A (010)-cut slab of ZrSiN₂F₂ (about 7 Å thick (on the ordered crystal's own axes), with H for the outermost F) was studied in DFT-LDA, where its ionisation energy equals 5.70 eV.
the SnGeSb₂Te₅ (010) surface in Cm (12.4 Å film) was studied in HSE06 hybrid DFT, where its ionisation energy equals 4.81 eV.
Within HSE06@PBE, the wurtzite MgSe (112̄0) surface (8.4 Å film) is found to have an ionisation energy of 6.97 eV.
Within PBE+D3(BJ), the ordered Cd₀.₅Zn₀.₅S (112̄0) surface in P3m1 (7.9 Å film) is found to have an ionisation energy of 6.12 eV.
Within DFT (PBEsol), a (110) film of PbSe (about 9 Å thick, with Ge for the outermost Pb) is found to have an ionisation energy of 5.20 eV.
Within HSEsol, the ordered Ga₀.₅Al₀.₅As₀.₅Sb₀.₅ (112̄0) surface in P3m1 (8.5 Å film) is found to have an ionisation energy of 5.52 eV.
The (010) surface of MgSnO2 in P21/m (7.0 Å film) was studied in AM05, where its ionisation energy equals 4.33 eV.
Within DFT-LDA, the (010) surface of Sc2InAlN4 in C2/m (7.9 Å film) is found to have an ionisation energy of 4.12 eV.
the delafossite CuInO₂ (112̄0) surface in R3̄m (8.4 Å film) was studied in vdW-DF-cx, where its ionisation energy equals 4.64 eV.
Within DFT (PBEsol), the ordered Hf₀.₅Ti₀.₅O₂ (001) surface in C2/m (7.2 Å film) is found to have an ionisation energy of 7.17 eV.
the In₅P₃Bi₂ (100) surface in I4̄m2 (4.4 Å film) was studied in revPBE, where its ionisation energy equals 4.11 eV.
Within RPBE+D3, a (001)-cut slab of InI (about 12 Å thick, with Au for the outermost In) is found to have an ionisation energy of 5.13 eV.
The neutral sulfur vacancy (VS) (next to 3 Hf) in a sheet of Hf₂ZrS₆ (27-atom cell) was studied in HSEsol, where its ionisation energy equals 5.05 eV.
Within PBE+D3(BJ), the ordered In₀.₂Al₀.₈P₀.₆As₀.₄ (010) surface in Cm (6.0 Å film) is found to have an ionisation energy of 5.43 eV.
the α-quartz SiO₂ (0001) surface (9.1 Å film) was studied in DFT (PBEsol), where its ionisation energy equals 8.36 eV. When SiO2 (amorphous) is measured, the ionisation energy is 9.4 eV.
Within DFT (PBE), a nanosheet of Hf₃S₄Se₂ in Cm (2 layers) is found to have an ionisation energy of 5.88 eV.